Calculated properties

* baddeleyite (O2Zr), complex formed by a Nb atom occupying a Zr lattice site and an O monovacancy, charge -1, spin 1, on the O site with 4 Zr at a mean 2.21 Å, about C1 symmetry, nucleus: Zr with 7 O at 2.05 to 2.29 Å, 3.43 Å from the atom with the most spin: PBEsol on HSE06 geometries (remark: hardly checked against measurements for such a metal; the isotropic part lacks core polarization) ⁹¹Zr dipolar hyperfine term T (A∥ = a_iso + 2T) 0.26 MHz